First-principles data

Within DFT-LDA, polar o-Hf0.5Zr0.5O2 with 6.25% of the cations replaced by Sc and 1.56% of the O sites left vacant as compensation (uniform switching with polar-spacer interchange, (001) film, ε_biax = 0%, one quasirandom Hf15Zr15Sc2O63 cell) (remark: not checked against measurements) is found to have a switching barrier of 50.5 meV per formula unit, an energy of the reversed state relative to the start, with the dopants left in place of 14.4 meV per formula unit and a spontaneous polarization (half the charge switched along c) of 52.5 μC/cm².
polar o-HfO2 with 3.12% of the cations replaced by Ba and 1.56% of the O sites left vacant as compensation (uniform switching with polar-spacer interchange, (001) film, ε_biax = -1%, one quasirandom Hf31BaO63 cell) was studied in DFT (PBEsol) (remark: not checked against measurements), where its switching barrier equals 86.8 meV per formula unit, its energy of the reversed state relative to the start, with the dopants left in place equals 32.4 meV per formula unit and its spontaneous polarization (half the charge switched along c) equals 52.6 μC/cm².
polar orthorhombic (Pca21) ZrO2 with Gd on 3.12% of the cation sites, Ga on 3.12% of the cation sites and compensating vacancies on 1.56% of the O sites (stress-free, one quasi-random Zr30GdGaO63 cell, uniform polarization reversal with oxygen crossing the cation planes, through Pbcm) was studied in DFT (r2SCAN) (remark: not checked against measurements), where its switching barrier equals 130.0 meV per formula unit, its energy of the reversed state relative to the start, with the dopants left in place equals 4.2 meV per formula unit and its spontaneous polarization (half the charge switched along c) equals 69.2 μC/cm².
Within DFT-LDA, polar o-HfO2 with 9.38% of the cations replaced by Pb and 4.69% of the O sites left vacant as compensation (zero stress, one Hf29Pb3O61 SQS supercell, best unconstrained minimum-energy path found for switching 32 f.u.) (remark: not checked against measurements) is found to have a switching barrier of 48.2 meV per formula unit.
Within DFT (PBEsol), polar o-Hf0.5Zr0.5O2 with 6.25% of the cations replaced by Gd and 1.56% of the O sites left vacant as compensation (uniform switching with polar-spacer interchange, (001) film, ε_biax = -3%, one quasirandom Hf15Zr15Gd2O63 cell) (remark: not checked against measurements) is found to have a switching barrier of 49.9 meV per formula unit, an energy of the reversed state relative to the start, with the dopants left in place of 27.8 meV per formula unit and a spontaneous polarization (half the charge switched along c) of 57.4 μC/cm².
Within DFT (r2SCAN), polar orthorhombic (Pca21) ZrO2 with Mo on 12.5% of the cation sites and compensating vacancies on 6.25% of the cation sites (stress-free, one quasi-random Zr26Mo4O64 cell, lowest unconstrained path found for polarization reversal in 32 formula units) (remark: not checked against measurements) is found to have a switching barrier of 9.0 meV per formula unit.
Within DFT-LDA, wurtzite-structure AlN containing 16.7 at.% zinc and 8.33 at.% tantalum relative to total cations (zero stress, one Al36Zn8Ta4N48 SQS supercell, best unconstrained minimum-energy path found for switching 48 f.u.) (remark: not checked against measurements) is found to have a switching barrier of 81.8 meV per formula unit.
Within r²SCAN+rVV10, ZnO (wurtzite, P6_3mc) (stress-free, lowest unconstrained path found for polarization reversal in 48 formula units) (remark: not checked against measurements) is found to have a switching barrier of 66.9 meV per formula unit.